| Crystal | Symmetry | Theory | Mean electron effective mass [m_e] |
|---|---|---|---|
| CaZnO2 | P3121, trigonal | DFT (PBEsol) | 0.38 |
| CdSnO3 | R3c | PBEsol+D3 | 0.13 |